{"compound": "YAlO3", "space_group": "Pnma", "method": "DFT-r2SCAN", "explicit (electron-phonon) part of the temperature derivative of the energy gap at 300 K [meV/K]": -0.71, "electron-phonon zero-point renormalization of the band gap (fixed lattice) [meV]": -600, "phonon-induced band gap shift at 300 K (fixed lattice, including zero-point motion) [meV]": -705}
{"compound": "6H-zinc sulfide", "method": "DFT-r2SCAN", "thermal expansion contribution to the band gap temperature coefficient at 300 K [meV/K]": -0.09, "zero-point lattice expansion (ZPLE) contribution to the band gap ZPR [meV]": -25, "band gap shift at 300 K due to zero-point and thermal lattice expansion [meV]": -38}
{"compound": "orthorhombic Cs1 Cu1 Se4 Sm2", "space_group": "Cmcm", "method": "DFT-r2SCAN", "remark": "4f levels left out", "explicit (electron-phonon) part of the temperature derivative of the energy gap at 300 K [meV/K]": -0.33, "electron-phonon zero-point renormalization of the band gap (fixed lattice) [meV]": -91, "phonon-induced band gap shift at 300 K (fixed lattice, including zero-point motion) [meV]": -158}
{"compound": "In3AlSb4", "space_group": "P-43m", "method": "DFT-r2SCAN", "explicit (electron-phonon) part of the temperature derivative of the energy gap at 300 K [meV/K]": -0.22, "electron-phonon zero-point renormalization of the band gap (fixed lattice) [meV]": -21, "phonon-induced band gap shift at 300 K (fixed lattice, including zero-point motion) [meV]": -73}